Computed values

La$_{2}$C$_{2}$N$_{4}$ClF (space group #6)
functional: HISS+SOC
calculated band gap: 5.07 eV

Mg3Pb2HgS6 (space group P3m1)
functional: vdW-DF
calculated band gap: 1.56 eV

Ni$_{2}$AgCuIn$_{2}$ (space group #156), -3% biaxial strain in the (11-20) plane
functional: HSE06 hybrid DFT
calculated band gap: 0.00 eV

TiPtSSe$_{3}$ (space group #6), +0.75% biaxial strain in the (100) plane
functional: r2SCAN+D3(BJ)
calculated band gap: 0.22 eV